{"formula": "Li-Ag compound LiAg2", "sg": "P-3m1, trigonal", "case": "(0001) slab, t_film = 6.9 Å", "xc": "PBE", "surface energy [J m-2]": 0.57}
{"formula": "Ag2CaGeO4", "sg": "I-42m, tetragonal", "case": "P_O, sublattice concentration 1/16", "xc": "PBEsol", "a-axis length [Å]": 4.940, "lattice parameter c [Å]": 9.879, "average nearest-neighbor distance at the doped site [Å]": 2.256, "relative variation of the volume per atom [%]": 0.230}
{"formula": "cadmium indium selenide", "sg": "P-42m, tetragonal", "xc": "PBE", "volume [A^3/atom]": 30.3}
{"formula": "Sn3SeTe2", "sg": "P-3m1, trigonal", "xc": "PBEsol", "remark": "doubtful: the k-points may have missed a band edge, or a crossing of bands", "computed electronic gap between occupied and empty levels [eV]": 0.095}
{"formula": "aluminum arsenide", "case": "(110) slab, with a thickness of about 10 Å", "xc": "BLYP+D3(BJ)", "E_vac − E_CBM [eV]": 3.96}
{"formula": "cadmium zinc oxide CdZnO2", "sg": "Pmn21, orthorhombic", "case": "Vac_Zn^0, 32-atom simulation cell, with respect to the elemental phases", "xc": "PBEsol", "ΔEf [eV]": 5.66}
{"formula": "strontium manganese oxide SrMn2O4", "sg": "C2/c, monoclinic", "case": "Zn_Mn (site 1 of 2), sublattice concentration 1/8", "xc": "r2SCAN", "remark": "doubtful: it includes the strain energy of another functional's geometry", "ΔE_sub [eV]": 3.10}
{"formula": "Na3AgC2O6", "sg": "P-6m2", "xc": "MACE-MPA-0+D3(BJ) (machine-learned potential)", "highest Γ-point phonon frequency of the simulation cell [cm-1]": 1399}
{"formula": "SnGeO4(010) slab", "sg": "P21/c, monoclinic", "case": "t_film = 5.0 Å", "xc": "MACE-MPA-0 (machine-learned potential)", "surface energy [J m-2]": 1.07}
{"formula": "B3N2P", "sg": "P3m1, trigonal", "xc": "PBEsol", "volume [A^3/atom]": 7.6}
{"formula": "tantalum niobium tungsten sulfide TaNbW2S8", "sg": "Pmm2, orthorhombic", "xc": "LDA", "density of states within about 0.4 eV of the Fermi energy [states/eV per atom]": 0.422}
{"formula": "Fe-Co-Pd-Ni compound FeCo3PdNi3", "sg": "P4mm, tetragonal", "xc": "AM05", "net spin moment [μB/atom]": 1.28}
{"formula": "Ga6As2PSb3", "sg": "P31m", "xc": "r2SCAN", "remark": "doubtful: it includes the strain energy of another functional's geometry", "formation energy from the elements [eV/atom]": -0.28}
{"formula": "Nb-Ga compound Nb3Ga2", "sg": "P4/mbm, tetragonal", "xc": "r2SCAN", "density of states within about 0.4 eV of the Fermi energy [states/eV per atom]": 0.391}
{"formula": "wurtzite boron nitride(10-10) slab", "case": "t_film = 8.8 Å", "xc": "revPBE", "remark": "doubtful: it includes the strain energy of another functional's geometry", "surface energy [J m-2]": 1.76}
{"formula": "zinc cadmium telluride Zn3CdTe4", "sg": "P-43m, cubic", "xc": "bond-order (force field)", "volume [A^3/atom]": 29.0}